ordered AlP0.25As0.75 (#115)
functional: PBEsol+D3(BJ)
wavenumber of the lowest-lying optical phonon at the Brillouin zone centre (negative if imaginary): 79.14 1/cm